HfCl4 adsorbed on a full inhibitor layer of aniline (bound by aniline → aniline*; 1.8 per nm²) on Pt(111) (clean surface) (1.67 nm² of surface per supercell) was studied in r²SCAN+rVV10 (remark: it binds more strongly between the inhibitors), where its minimum interatomic distance between Hf of the adsorbed molecule and N of the inhibitor layer equals 2.37 Å, its elevation of the precursor's Hf above the highest non-hydrogen atom of the undisturbed layer equals 2.1 Å and its Q_Bader(adsorbate) equals -0.10 e.
Within r²SCAN+rVV10, HfI4 adsorbed on a full inhibitor layer of bis(dimethylamino)dimethylsilane (bound by SiMe2(NMe2)2 + H* → SiC4H12N* + C2H7N; 2.1 per nm²), less one molecule per cell, on a-SiO2 with an OH site density of 4.1 sites/nm² (1.45 nm² of surface per supercell) (remark: one patch of a glass that a learned potential made; the reference layer relaxed to a lower form; the slab has a lower form) is found to have a minimum interatomic distance between Hf of the adsorbed molecule and N of the inhibitor layer of 2.63 Å, a closest approach of the molecule's Hf to any surface O atom of 2.23 Å, an elevation of the precursor's Hf above the highest non-hydrogen atom of the undisturbed layer of -0.8 Å and a Q_Bader(adsorbate) of 0.02 e.